Calculated properties

TiCo4Ge6 in I-42m, (100) surface, 9.1 Å film by DFT (LDA) -> magnetization M 0.15 μB/atom
Sn4Hg2SeS2Te3 in Pm by SCAN+rVV10 (remark: doubtful: it includes the strain energy of another functional's geometry) -> formation energy per atom -0.24 eV atom⁻¹
Y3CuAl5, (10-10)-oriented film, slab thickness of about 12 Å, indexed in the ordered cell, Y atoms nearest the surface replaced with La by DFT-HSE06 -> D(E) averaged from about 0.2 eV below to about 0.2 eV above E_F 0.433 states/eV per atom
BaLaMn2S5 in P4/mmm, no. 123, neutral La vacancy, 36 atoms/cell by MS-PBEl (remark: not the ground state) -> D(E) averaged from about 0.4 eV below to about 0.4 eV above E_F 0.237 states/eV per atom, DOS spin polarization near E_F 78.03 %, net magnetic moment of the simulation cell (spin only) 33.05 Bohr magnetons, highest spin magnetic moment among all atomic sites 3.940 Bohr magnetons